Relaxed structures from a DFT study of Ca on Ga's site next to Cl on O's site in Ga2O3 (C2/m)

They can include metastable forms and reference structures, such as a clean host or a free molecule. Learned potentials proposed many of the starting structures, and made any amorphous part.

A periodic cell (CaClGa67O101), relaxed in HSEsol:
170
Lattice="-3.3306 -4.5281 -11.1936 -1.3762 -12.0749 5.5968 -10.7897 6.0374 -5.5968" pbc="T T T"
Ga -13.427 1.509 -15.136
O -12.97 -4.529 -13.394
O -12.974 -1.511 -13.382
O -12.945 1.514 -13.383
Ga -10.115 -3.036 -12.837
Ga -10.116 -0.022 -12.843
O -9.119 -4.54 -12.559
O -9.132 -1.528 -12.539
Ga -13.306 -6.039 -12.256
Ga -13.327 -3.021 -12.242
Ga -13.313 0.002 -12.238
O -11.449 -6.037 -11.573
O -5.349 -4.535 -11.551
O -11.454 -3.015 -11.561
O -11.444 -0.008 -11.553
O -13.485 -7.559 -10.861
O -13.492 -4.517 -10.868
O -7.384 -6.051 -10.85
O -7.396 -3.042 -10.825
O -13.49 -1.505 -10.849
Ga -11.658 -10.602 -10.179
Ga -11.656 -7.523 -10.154
Ga -5.506 -6.037 -10.155
Ga -11.622 -4.503 -10.191
Ga -5.502 -3.022 -10.154
Ga -11.627 -1.507 -10.162
Ga -11.62 1.506 -10.158
Ga -8.908 -9.045 -10.013
O -3.606 -6.035 -9.852
O -9.737 -4.508 -9.871
O -9.758 -7.485 -9.831
O -9.737 -1.521 -9.826
O -9.726 1.483 -9.833
Ga -8.707 -5.985 -9.55
Ga -8.737 -3.02 -9.539
Ga -8.763 -0.025 -9.495
O -12.019 -9.092 -9.074
O -12.057 -5.987 -9.069
O -11.972 -12.094 -9.001
O -5.794 -7.545 -9.012
O -5.824 -4.521 -9.023
O -11.983 -3.009 -9.013
O -5.839 -1.521 -8.994
O -11.967 0.002 -9.013
O -11.917 3.032 -9.015
Cl -7.871 -9.208 -8.043
O -8.163 -5.832 -7.857
O -8.263 -2.957 -7.788
O -8.251 0.016 -7.762
O -8.306 -12.116 -7.728
Ga -11.618 -9.1 -7.304
Ga -11.623 -5.984 -7.304
Ga -5.412 -4.524 -7.256
Ga -11.498 -3.007 -7.255
Ga -11.485 0.007 -7.259
Ga -11.471 3.016 -7.252
Ga -5.409 -13.598 -7.242
Ga -5.386 -10.594 -7.232
Ga -5.391 -7.538 -7.219
Ga -5.398 -1.509 -7.233
O -10.783 -7.545 -7.127
O -4.407 -12.103 -6.957
O -10.519 -10.558 -6.986
O -4.425 -9.069 -6.961
O -4.409 -6.021 -6.968
O -10.537 -4.533 -6.982
O -4.413 -3.017 -6.963
O -10.507 -1.501 -6.973
O -10.491 1.507 -6.974
O -10.491 4.525 -6.983
Ga -8.609 -13.65 -6.61
Ga -8.604 -4.463 -6.641
Ga -2.538 -3.022 -6.623
Ga -8.611 -1.484 -6.617
Ga -8.602 1.514 -6.607
Ca -8.781 -7.437 -6.487
Ga -8.689 -10.742 -6.424
O -6.727 -13.605 -5.938
O -6.714 -10.643 -5.925
O -12.847 -9.088 -5.932
O -12.852 -6.004 -5.925
O -6.703 -4.481 -5.948
O -6.72 -1.487 -5.944
O -6.72 1.516 -5.936
O -6.605 -7.551 -5.838
O -2.695 -4.534 -5.254
O -8.765 -2.966 -5.254
O -8.786 -12.174 -5.166
O -8.755 -9.273 -5.151
O -2.68 -1.506 -5.24
O -8.763 0.01 -5.234
O -8.764 3.016 -5.238
O -8.751 -5.773 -5.103
Ga -12.95 -7.544 -4.577
Ga -6.879 -6.021 -4.552
Ga -6.878 -3 -4.581
Ga -6.891 3.01 -4.553
Ga -6.848 -12.095 -4.521
Ga -6.868 -9.066 -4.535
Ga -6.89 0 -4.548
O -11.01 -7.543 -4.31
O -11.067 -1.522 -4.257
O -11.054 1.514 -4.266
O -4.981 -15.091 -4.235
O -4.96 -12.088 -4.214
O -4.98 -9.079 -4.194
O -4.993 -6.03 -4.198
O -11.119 -4.501 -4.216
O -4.985 -2.995 -4.233
O -4.997 0.011 -4.226
Ga -4.022 -7.551 -3.957
Ga -4.02 -4.516 -3.974
Ga -10.083 -3.021 -3.961
Ga -4.003 -1.491 -3.955
Ga -10.104 -0.006 -3.956
Ga -3.989 -13.596 -3.933
Ga -3.979 -10.576 -3.93
Ga -10.111 -9.094 -3.915
Ga -10.116 -5.988 -3.906
Ga -10.091 3.024 -3.948
O -7.191 -10.588 -3.382
O -7.268 -7.543 -3.391
O -7.19 -4.489 -3.419
O -7.228 -1.51 -3.405
O -7.241 1.506 -3.403
O -3.524 -13.588 -2.173
O -3.54 -10.567 -2.162
O -9.642 -9.062 -2.169
O -3.553 -7.554 -2.191
O -9.634 -6.033 -2.163
O -3.51 -4.52 -2.233
O -9.621 -3.03 -2.199
O -3.531 -1.502 -2.2
O -3.543 1.483 -2.179
Ga -6.79 -4.517 -1.683
Ga -6.763 -10.561 -1.623
Ga -6.778 -7.532 -1.639
Ga -6.771 -1.523 -1.645
O -11.879 -4.536 -1.367
O -5.787 -12.077 -1.342
O -5.794 -9.04 -1.338
O -5.788 -6.015 -1.342
O -5.777 -3.031 -1.322
Ga -3.863 -6.035 -1.092
Ga -3.851 -3.014 -1.091
Ga -3.911 -12.076 -1.017
Ga -3.904 -9.049 -1.023
Ga -9.986 -7.553 -1.034
Ga -9.986 -4.523 -1.037
Ga -3.895 -0.02 -1.025
O -2.034 -9.039 -0.353
O -8.117 -7.556 -0.357
O -2.018 -6.03 -0.373
O -8.085 -4.524 -0.361
O -2.006 -3.02 -0.366
O -4.035 -4.521 0.246
O -10.165 -6.051 0.339
O -4.079 -10.546 0.372
O -4.065 -7.518 0.377
Ga -2.174 -7.559 1.025
Ga -2.149 -4.53 1.029
Ga -2.211 -10.558 1.052
O -6.436 -6.077 1.326
O -6.377 -9.041 1.39
Ga -5.399 -10.553 1.664
Ga -5.377 -7.539 1.686
O -2.514 -12.09 2.187
O -2.564 -9.049 2.197
O -2.41 -6.061 2.167
Ga -2.073 -12.082 3.95
